Simulation summary

Within DFT-HSE06, a tungsten-for-hafnium substitution in ferroelectric orthorhombic HfO2 (charge 0, spin 1, about C1 symmetry) (remark: the electron may be partly the host's own) is found to have a net spin magnetization summed over all Hf sites of 0.06 electrons, a net spin magnetization summed over all O sites of 0.41 electrons and a net spin magnetization summed over all W sites of 1.53 electrons.